Computed values

formula	case	functional	remark	result
(0001) surface of ruthenium with every fcc hollow occupied by one hydrogen atom	C atom (bonded to 2 H and 2 C; one of 2 alike) of intact adsorbed BuNH2, areal coverage of 0.99 per square nanometer	r2SCAN ΔSCF on r2SCAN+rVV10 geometries	its lab check passed, but had no case like this; the hole is probably overscreened in this small cell	Fermi-referenced C 1s XPS binding energy calibrated to a single measured peak 284.82 eV
bare α-Al2O3(0001)	C atom (in C5HF6O2; bonded to 3 F and C; one of 2 alike) of reacted hexafluoroacetylacetone (enol) (split into C5HF6O2 (on Al) and H (on O)), coverage 0.73 per nm²	PBEsol ΔSCF on r2SCAN+rVV10 geometries	its lab check passed, but had no case like this; other products may be lower; less sure, as electrons probably drifted into a level that the hole pulls down	C 1s XPS binding energy referred to the vacuum level of the surface before adsorption and calibrated to a single measured peak 297.80 eV
hydroxylated α-cristobalite SiO$_2$(101) (single silanols, 4.9 OH/nm²)	C atom (in C4H11NSi; bonded to 3 H and C; one of 2 alike) of the adsorbed product of the step O-SiH2(NEt2)* + H → O-SiH(NEt2)* + H2 (earlier: SiH2(NEt2)2 binds at O-H and loses NEt2 as HNEt2), areal coverage of 0.61 per square nanometer	HSE06 ΔSCF on r2SCAN+rVV10 geometries	its lab check passed, but had no case like this; the product may have lower forms	C 1s XPS binding energy referred to the vacuum level of the surface before adsorption and calibrated to a single measured peak 290.34 eV
hydroxylated monoclinic HfO2(-111), with 2.3 terminal OH and 2.3 bridging OH per nm²	C atom (bonded to H, 2 C and Hf; one of 5 alike) of intact adsorbed HfCp(NMe2)3, coverage 0.76 per nm²	r2SCAN ΔSCF on r2SCAN+rVV10 geometries	its lab check passed, but had no case like this	C 1s XPS binding energy referred to the vacuum level of the surface before adsorption and calibrated to a single measured peak 289.97 eV
bare, unpassivated (100) TiN	C atom (in C2H6N; bonded to 3 H and N; one of 2 alike) of the adsorbed product of the step Hf(NMe2)4 → Hf(NMe2)3* + NMe2*, areal coverage of 0.86 per square nanometer	RPBE ΔSCF on r2SCAN+rVV10 geometries	its lab check passed, but had no case like this; the program warned about the relaxation's electronic state; the product may have lower forms; the hole is probably overscreened in this small cell	Fermi-referenced C 1s XPS binding energy calibrated to a single measured peak 286.11 eV
amorphous InGaZnO4 with 6.9 OH per nm²	C atom (bonded to 3 H and N; one of 2 alike) of intact adsorbed HNMe2, coverage 0.86 per nm²	r2SCAN ΔSCF on r2SCAN+rVV10 geometries	its lab check passed, but had no case like this; one small patch, and a learned potential made the glass; the surface is metastable, as it has a lower form	C 1s XPS binding energy referred to the vacuum level of the surface before adsorption and calibrated to a single measured peak 291.00 eV
clean Si(100)-p(2×2) surface with asymmetric dimers	C atom (bonded to 2 O, and to Si of the surface) of intact adsorbed CO2, areal coverage of 0.85 per square nanometer	r2SCAN ΔSCF on r2SCAN+rVV10 geometries	less sure, as electrons probably drifted into a level that the hole pulls down	C 1s XPS binding energy referred to the vacuum level of the surface before adsorption and calibrated to a single measured peak 292.15 eV
hydroxylated monoclinic ZrO2(-111), with 4.5 bridging OH per nm²	C atom (in C6H4N3; bonded to N and 2 C; one of 2 alike) of reacted benzotriazole (split into C6H4N3 (on Zr) and H (on O)), coverage 0.75 per nm²	HSE06 ΔSCF on r2SCAN+rVV10 geometries	its lab check passed, but had no case like this; other products may be lower	C 1s XPS binding energy referred to the vacuum level of the surface before adsorption and calibrated to a single measured peak 290.29 eV
pristine W(110)	C atom (in CO; bonded to O, and to 2 W of the surface) of reacted CoCp(CO)2 (split into C6H5CoO (on W) and CO (on W)), areal coverage of 0.88 per square nanometer	RPBE ΔSCF on r2SCAN+rVV10 geometries	its lab check passed, but had no case like this; other products may be lower	Fermi-referenced C 1s XPS binding energy calibrated to a single measured peak 285.07 eV
Mo(110), with half a layer of O in threefold hollows (2×1)	C atom (in C6H13S; bonded to 2 H and 2 C; C-C 1.52 Å; one of 3 alike) of reacted HexSH (split into C6H13S (on Mo) and H (on Mo)), coverage 0.89 per nm²	RPBE ΔSCF on r2SCAN+rVV10 geometries	its lab check passed, but had no case like this; other products may be lower	Fermi-referenced C 1s XPS binding energy calibrated to a single measured peak 284.39 eV
(0001)-oriented β-Si$_3$N$_4$ with surface concentrations of 6.0 × 10¹⁴ NH$_2$/cm² and 6.0 × 10¹⁴ NH/cm²	C atom (in C9H17N2Zr; bonded to H, 2 C and Zr; one of 5 alike) of the adsorbed product of the step N-H* + ZrCp(NMe2)3 → N-Zr(C5H5)(NMe2)2* + HNMe2, areal coverage of 0.67 per square nanometer	r2SCAN ΔSCF on r2SCAN+rVV10 geometries	its lab check passed, but had no case like this; the product may have lower forms	C 1s XPS binding energy referred to the vacuum level of the surface before adsorption and calibrated to a single measured peak 288.95 eV
bare Rh(111)	C atom (bonded to H and 2 C, and to 2 Rh of the surface) of intact adsorbed Ru(EtCp)2, coverage 1.01 per nm²	r2SCAN ΔSCF on r2SCAN+rVV10 geometries	its lab check passed, but had no case like this; partly dissociated, with a bond stretched by over 18%	Fermi-referenced C 1s XPS binding energy calibrated to a single measured peak 284.41 eV
bare, unpassivated (110) RuAl	C atom (bonded to 3 H and Si; one of 4 alike) of intact adsorbed SiMe4, areal coverage of 1.00 per square nanometer	r2SCAN ΔSCF on r2SCAN+rVV10 geometries	its lab check passed, but had no case like this; the hole is probably overscreened in this small cell; a charge-transfer final state, so the main line may lie higher	Fermi-referenced C 1s XPS binding energy calibrated to a single measured peak 284.91 eV
Ir(111), with a quarter layer of O in fcc hollows (2×2)	C atom (bonded to 3 H and N; C-N 1.35 Å; one of 2 alike) of intact adsorbed ZrCp(NMe2)3, coverage 0.98 per nm²	r2SCAN ΔSCF on r2SCAN+rVV10 geometries	its lab check passed, but had no case like this	Fermi-referenced C 1s XPS binding energy calibrated to a single measured peak 284.73 eV